Simulation summary

Crystal; Symmetry; Method; Result
tetragonal Sc2N; I41/amd; r²SCAN; E_form -1.40 eV/atom
SrBiFeO4; P21/m; r2SCAN+U; site-averaged Fe spin moment (incl. induced contributions) 5 μ_B
RbTl2Ni2F7; I4/mmm; r2SCAN+U; average electron effective mass 1.10 m₀
orthorhombic Pt5Cu6Au; Cmmm; r²SCAN; interband ε2 averaged over 800–2500 nm 34